Compound; Space group; System; Method; E(ε) − E(0) [meV per atom]; Uniaxial stress (+ tensile, − compressive) [GPa]
hexagonal GaP; -; uniaxially strained by -2.4% along [0001]; r²SCAN; 7.189; -4.613
Zr3GeO8; I-42m; +2% uniaxial strain along [110]; rigid-ion Morse (force field); 2.525; 3.651